Ba3SrNb2O9 (P-3m1) (+2.4% biaxial strain in the (0001) plane, other dimensions held) was studied in DFT (PBEsol) (remark: without LO-TO splitting), where its highest optical phonon frequency at Γ equals 792 cm^-1.

Ba1 F4 Ge1 (#123) was studied in SevenNet-l3i5 (machine-learned potential) (remark: without LO-TO splitting), where its highest optical phonon frequency at Γ equals 342 cm^-1.